beta-Si3N4 (P63/m), interstitial Pt, net spin 1 μB at charge -1 and 0 μB at charge -2 by DD-r²SCAN (remark: one charge is never the lowest (negative U)) => total mass-weighted distortion ΔQ (-1/-2) 1.46 amu^½ Å, maximum atomic displacement between charge states -1 and -2 0.11 Å
alpha-Al₂O₃, gold in an interstitial position, net spin 1 μB at charge 0 and 0 μB at charge -1 by DD-r²SCAN (remark: one charge is never the lowest (negative U)) => total mass-weighted distortion ΔQ (0/-1) 5.85 amu^½ Å, maximum atomic displacement between charge states 0 and -1 0.65 Å
4H-SiC, defect pair of the carbon vacancy and a boron-for-silicon substitution, on the hexagonal site of C and the quasi-cubic site of Si, net spin 1 μB at charge 0 and 0 μB at charge -1 by r²SCAN => total mass-weighted distortion ΔQ (0/-1) 1.72 amu^½ Å, maximum atomic displacement between charge states 0 and -1 0.23 Å
InGaZnO₄ (P2/m, #10), silver-for-gallium substitution, with its cations ordered, net spin 0 μB at charge 0 and 1 μB at charge -1 by DD-r²SCAN => total mass-weighted distortion ΔQ (0/-1) 1.85 amu^½ Å, maximum atomic displacement between charge states 0 and -1 0.15 Å